C2H6 on the (100) surface of iridium
functional: detailed balance with unit sticking on optB88-vdW//rev-vdW-DF2
remark: the same calculation in rev-vdW-DF2 missed its lab check on binding energies
log10(k_des/s⁻¹) at 200 °C: 10.6
log10(k_des/s⁻¹) at 300 °C: 11.1
log10(k_des/s⁻¹) at 400 °C: 11.5

CH3C(CH2)NH2 adsorbate on NiAl(100), Al-terminated
functional: detailed balance with unit sticking on rev-vdW-DF2
remark: this method missed its lab check on binding energies
log10(k_des/s⁻¹) at 200 °C: -8.2
log10(k_des/s⁻¹) at 300 °C: -3.5
log10(k_des/s⁻¹) at 400 °C: -0.2

Ni(EtCp)2 adsorbed on Al-terminated Ni2Al3(10-11)
functional: detailed balance with unit sticking on optB88-vdW//rev-vdW-DF2
remark: the same calculation in rev-vdW-DF2 missed its lab check on binding energies
log10(k_des/s⁻¹) at 200 °C: -2.8
log10(k_des/s⁻¹) at 300 °C: 1.2
log10(k_des/s⁻¹) at 400 °C: 4.0

Al(CH3)F2* on Al-terminated D0₂₃ (tI16) ZrAl3(110)
functional: detailed balance with unit sticking on optB88-vdW//rev-vdW-DF2
remark: the same calculation in rev-vdW-DF2 missed its lab check on binding energies
log10(k_des/s⁻¹) at 200 °C: -3.2
log10(k_des/s⁻¹) at 300 °C: 0.4
log10(k_des/s⁻¹) at 400 °C: 2.9